Simulation summary

compound	system	theory	remark	result
hydroxylated monoclinic HfO2(-111), with 2.3 terminal OH and 2.3 bridging OH per nm²	band of the O-H stretch of OH bonded to Al and Hf (one mode per cell) at the reacting site after the step O-H* + AlMe3 → O-AlMe2* + CH4, 1.3 nm² cell	r²SCAN+rVV10	not checked against measurements; the product may have lower forms	integrated IR absorption intensity per cell, polarised along the surface normal 1.6 km/mol
otherwise H-passivated (110) surface of Si	band of the rock of CH3 bonded to Si (mixed with the wag of SiH2 bonded to C and Ge; 2 modes per cell) at the reacting site after the step SiH3CH3(g) → SiH2CH3* + H* (at two bonded surface atoms (bare Ge and bare Ge)), slab model with a cell area of 1.3 nm²	DFT (PBEsol)	not checked against measurements; the product may have lower forms	integrated IR absorption intensity per cell, polarised along the surface normal 93 km/mol
Q³ α-cristobalite SiO2(101) surface (4.9 SiOH nm⁻²)	band of the bend of CH bonded to two C (the 5th highest in wavenumber of 8 such; one mode per cell) at the reacting site after the step O-H* + SiPh(OMe)3 → O-SiPh(OMe)2* + MeOH, slab model with a cell area of 1.6 nm²	DFT (PBEsol)	not checked against measurements; another conformer than in r2SCAN+rVV10; the product may have lower forms; rough, from few k-points	IR intensity per cell summed over both in-plane directions 0.1 km/mol
hydroxylated bixbyite In2O3(111) surface with 3.4 bridging OH/nm²	band of the antisymmetric Si-C stretch of CH3 bonded to Si (mixed with the rock of CH3 bonded to Si; one mode per cell) at the reacting site after the step O-H* + SiMe3(NMe2) → O-SiMe3* + HNMe2, slab model with a cell area of 1.8 nm²	DFT (PBEsol)	not checked against measurements; the product may have lower forms; rough, from few k-points	IR intensity per cell summed over both in-plane directions 1.2 km/mol
clean Mo(110) surface	band of the rock of CH3 bonded to C (the highest in wavenumber of 3 such; one mode per cell) at the reacting site after the step AlMe2(OiPr) → AlMe(OiPr)* + Me*, slab model with a cell area of 1.1 nm²	r²SCAN+rVV10	not checked against measurements; the product may have lower forms	integrated IR absorption intensity per cell, polarised along the surface normal 8.3 km/mol
amorphous InGaZnO4 with 6.9 OH/nm²	band of the Zr-O stretch of OH bonded to In and Zr (one mode per cell) at the reacting site before the step O-ZrCl3* + H2O → O-ZrCl2(OH)* + HCl (earlier: ZrCl4 binds at O-H and loses Cl as HCl), slab model with a cell area of 1.2 nm²	r²SCAN+rVV10	not checked against measurements; one small patch, and a learned potential made the glass; other bonds also changed, which the equation doesn't show; less sure, as it couples to atoms that were held	integrated IR absorption intensity per cell, polarised along the surface normal 6.0 km/mol
hydroxylated α-Al2O3(0001) slab bearing 15.3 bridging OH per square nanometer of surface	band of the antisymmetric Hf-O stretch of OH bonded to Hf (the lower in wavenumber of 2 such; one mode per cell) at the reacting site before the step O-H* + O-Hf(OH)3* → (O)2Hf(OH)2* + H2O (earlier: HfCl4 binds at O-H and loses Cl as HCl, then H2O replaces the grafted group's Cl with OH, releasing HCl (three times)), slab model with a cell area of 1.4 nm²	rev-vdW-DF2	not checked against measurements; less sure, as it couples to atoms that were held	integrated IR absorption intensity per cell, polarised along the surface normal 7.7 km/mol
clean Ru(0001) surface	band of the antisymmetric deformation of CH3 bonded to three Ru (2 modes per cell) at the reacting site after the step InMe3 → InMe2* + Me*, slab model with a cell area of 1.0 nm²	r²SCAN+rVV10	not checked against measurements; the product may have lower forms	integrated IR absorption intensity per cell, polarised along the surface normal 0.0 km/mol
Ge(100)-(2×1), with one SH and one H on each dimer, and every SH on the same side of the row	band of the Mo-Cl stretch of Cl bonded to Mo (mixed with the skeletal bend at Mo bonded to Cl, two O and S; one mode per cell) at the reacting site after the step S-H* + MoO2Cl2 → S-MoO2Cl* + HCl, 1.3 nm² cell	DFT (PBEsol)	not checked against measurements; the product may have lower forms; rough, from few k-points	IR intensity per cell summed over both in-plane directions 130 km/mol
a-Si3N4 with NH2 and NH surface densities of 4.3 and 4.3 nm⁻²	band of the rock of NH2 bonded to Si (mixed with the motion of the slab's own bonds; Si-N stretch of NH2 bonded to Si; the lower in wavenumber of 2 such; 4 modes per cell) at the reacting site before the step N-H* + HfCl4 → N-HfCl3* + HCl, slab model with a cell area of 1.2 nm²	r²SCAN+rVV10	not checked against measurements; one small patch, and a learned potential made the glass	integrated IR absorption intensity per cell, polarised along the surface normal 20 km/mol
AlN(10-10), with one NH2 on each top Al and one H on each top N	band of the Al-N stretch of NH2 bonded to Al (2 modes per cell) at the reacting site before the step N-H* + SiMe3(NMe2) → N-SiMe3* + HNMe2, 0.9 nm² cell	r²SCAN+rVV10	not checked against measurements	integrated IR absorption intensity per cell, polarised along the surface normal 44 km/mol
clean Rh(111) surface	band of the twist of NH2 bonded to N and Rh (mixed with the rock of NH2 bonded to N and Rh; one mode per cell) at the reacting site after the step N2H4 → NHNH2* + H* (N2H4 dissociates at a bond to H), slab model with a cell area of 1.0 nm²	DFT (PBEsol)	not checked against measurements; the product may have lower forms	integrated IR absorption intensity per cell, polarised along the surface normal 0.0 km/mol
clean Cu(111) surface	band of the in-plane vibration of H bonded to three Cu (2 modes per cell) at the reacting site after the step EtSH → SEt* + H* (EtSH dissociates at a bond to H), slab model with a cell area of 0.9 nm²	DFT (PBEsol)	not checked against measurements; the product may have lower forms	integrated IR absorption intensity per cell, polarised along the surface normal 0.1 km/mol
Si0.5Ge0.5(100) with OH on the Si atom and H on the Ge atom of every dimer, alternating sides along the row	band of the Ge-H stretch of GeH bonded to Ge and two Si (one mode per cell) at the reacting site before the step O-H* + SiMe3(NMe2) → O-SiMe3* + HNMe2, slab model with a cell area of 1.2 nm²	r²SCAN+rVV10	not checked against measurements; one random arrangement of the alloy	integrated IR absorption intensity per cell, polarised along the surface normal 26 km/mol
clean W(110) surface	band of the C-C stretch of CH bonded to two C and W (the 2nd highest in wavenumber of 3 such; one mode per cell) at the reacting site after the step aniline → NHPh* + H* (aniline dissociates at a bond to H), slab model with a cell area of 1.1 nm²	r²SCAN+rVV10	not checked against measurements; the product may have lower forms	integrated IR absorption intensity per cell, polarised along the surface normal 0.0 km/mol
bare Ir(111)	band of the symmetric C-H stretch of CH3 bonded to C (one mode per cell) at the reacting site before the step Et* + H* → C2H6 (earlier: C2H6 dissociates at a bond to H), 1.0 nm² cell	DFT (PBEsol)	not checked against measurements	integrated IR absorption intensity per cell, polarised along the surface normal 4.8 km/mol